First-principles data

1. NbSe2IBr (P-1): rev-vdW-DF2 (remark: without LO-TO splitting) highest zone-center phonon 326 cm-1
2. Rb2TeBr4 (I4/mmm): PBEsol (remark: without LO-TO splitting) highest zone-center phonon 162 cm-1